Within an optimally tuned hybrid (PBE-based), CuBe₂AlTe₄ [I4̄2m] is found to have a tuned share of exact exchange at short range of 34.5 % and a spread of the Wannier function that it's tuned on of 2.97 Å².
Within an optimally tuned hybrid (PBE-based), monoclinic Ga₂O₃ is found to have a tuned share of exact exchange at short range of 27.5 % and a spread of the Wannier function that it's tuned on of 1.05 Å².
Within an optimally tuned hybrid (PBE-based), Zn₂AlO₂N [Cmc2₁] is found to have a tuned share of exact exchange at short range of 28.0 % and a spread of the Wannier function that it's tuned on of 1.36 Å².
KAg₂SbS₄ [I4̄2m] was studied in an optimally tuned hybrid (PBE-based), where its tuned share of exact exchange at short range equals 28.7 % and its spread of the Wannier function that it's tuned on equals 1.98 Å².
Within an optimally tuned hybrid (PBE-based), Ca₂CdSb₂ [Pnma] is found to have a tuned share of exact exchange at short range of 29.4 % and a spread of the Wannier function that it's tuned on of 4.27 Å².
Within an optimally tuned hybrid (PBE-based), mullite-type Bi₂Ga₄O₉ is found to have a tuned share of exact exchange at short range of 27.7 % and a spread of the Wannier function that it's tuned on of 1.12 Å².
SrMg₂As₂ [P3̄m1] was studied in an optimally tuned hybrid (PBE-based), where its tuned share of exact exchange at short range equals 31.3 % and its spread of the Wannier function that it's tuned on equals 3.29 Å².
YInO3 [P63cm] was studied in an optimally tuned hybrid (PBE-based), where its tuned share of exact exchange at short range equals 26.1 % and its spread of the Wannier function that it's tuned on equals 1.19 Å².
Within an optimally tuned hybrid (PBE-based), Rh₂UO₆ [P4₂/mnm] is found to have a tuned share of exact exchange at short range of 12.5 % and a spread of the Wannier function that it's tuned on of 1.04 Å².
monoclinic CaGa₂O₄ was studied in an optimally tuned hybrid (PBE-based), where its tuned share of exact exchange at short range equals 28.9 % and its spread of the Wannier function that it's tuned on equals 1.04 Å².
Within an optimally tuned hybrid (PBE-based), anti-Ruddlesden-Popper Ca4Sb2O [I4/mmm] is found to have a tuned share of exact exchange at short range of 33.8 % and a spread of the Wannier function that it's tuned on of 3.68 Å².
BeCdGe2As4 [I-4] was studied in an optimally tuned hybrid (PBE-based), where its tuned share of exact exchange at short range equals 24.2 % and its spread of the Wannier function that it's tuned on equals 3.87 Å².